{"compound": "Pd2InTi", "space_group": "P4/mmm, tetragonal", "method": "HSE", "remark": "without LO-TO splitting", "highest phonon wavenumber at q = 0 (without LO–TO splitting) [cm-1]": 239}